Calculated properties

compound, space group, case, expt., theory, remark, result
Sc2SnO5, Cmcm, "(001) surface, 5.2 Å film", -, GGA-PBEsol, -, ionization potential 4.83 eV
rhombohedral Ga2SeS, "R3m, rhombohedral", "sheet, 2 layers", -, LDA, doubtful, electron affinity 4.64 eV
inverse perovskite Ca3SnO, -, "hydrogen atom occupying an oxygen lattice site, 1 in 7", -, SevenNet-0 (machine-learned potential), -, substitution energy 5.10 eV
rhombohedral Ti2CN(11-20) slab, "R-3m, rhombohedral", 8.9 Å film, -, PET-OMAD-S (machine-learned potential), -, surface energy 3.52 J/m^2
wurtzite zinc telluride(10-10) slab, "P6_3mc, hexagonal", 14.8 Å film, "ZnTe (F-43m): surface energy = 0.56 J/m² ((110) face, fracture energy, fracture experiments)", GGA-PBE, doubtful: it includes the strain energy of another functional's geometry, surface energy 0.21 J/m^2
GeSiCSn, P63mc, -, -, r²SCAN, -, length of lattice vector a 3.718 Å; cell parameter along the c axis 12.35 Å
β-cristobalite silica(110) slab, "I-42d, tetragonal", 10.6 Å film, SiO2 (amorphous): electron affinity = 0.9 eV (298 K), GGA-PBE, -, electron affinity 3.98 eV
cubic FeCo3(111) slab, "Pm-3m, cubic", 6.0 Å film, -, GGA-PBEsol, -, electron work function 5.14 eV
orthorhombic GeSiO4(110) slab, "C222_1, orthorhombic", 15.2 Å film, -, HSE06@PBE, -, ionization potential 9.62 eV
rhombohedral InCu3O2(0001) slab, "R-3m, rhombohedral", 13.1 Å film, -, MACE-MPA-0 (machine-learned potential), -, surface energy 0.06 J/m^2
tetragonal Bi2OS2, "P4/nmm, tetragonal", -, -, PET-OMat-S+D3(BJ) (machine-learned potential), -, mean atomic volume 21.6 Å^3/atom
hexagonal TaInS2(11-20) slab, "P-6m2, hexagonal", 6.7 Å film, -, GGA-PBE, doubtful, average DOS within approximately ±0.2 eV of the Fermi level 0.355 states/eV per atom
rhombohedral ScInO3, "R-3, rhombohedral", -, -, GGA-PBEsol, -, hole eff. mass (directional harmonic avg.) 1.800 mₑ; shear modulus (VRH average) 72.29 GPa; Hill Young's modulus EH 190.8 GPa; C11 300.7 GPa; C12 156.6 GPa; C13 116.7 GPa
monoclinic PdTa2S4Te2, "Cm, monoclinic", -, -, PBE+D3(BJ), -, density ρ 7.512 g/cm^3; ⟨dNN⟩ 2.488 Å; length of lattice vector a 12.43 Å; b 3.262 Å; cell parameter along the c axis 10.56 Å; conventional unit cell angle β 118.4 °
tetragonal Ba2TeS, "P4/mmm, tetragonal", -, -, SevenNet-l3i5 (machine-learned potential), -, mean atomic volume 38.9 Å^3/atom
Ru2GaP, P21, "(100) surface, 9.5 Å film", -, GGA-PBEsol, doubtful: it includes the strain energy of another functional's geometry, surface energy 2.23 J/m^2